{"formula": "bare Co(0001)", "case": "surface Co atom (bonded to 9 Co, and to 2 Si of the adsorbate; 0.1 Å above the adsorbate-free surface's top heavy atom) beside reacted Si2Cl6 (split into Cl3Si2 (on Co) and 3 × Cl (on Co)), coverage 1.19 per nm²", "xc": "r2SCAN on r2SCAN+rVV10 geometries", "remark": "other products may be lower", "ground-state Bader charge of Co [e]": -0.25, "Co Bader charge (core-hole state, incl. hole charge) [e]": -0.24, "ground-state local spin moment of Co [Bohr magnetons]": 1.32, "on-site spin magnetic moment μ_s of Co (XPS final state, with core hole) [Bohr magnetons]": 0.24}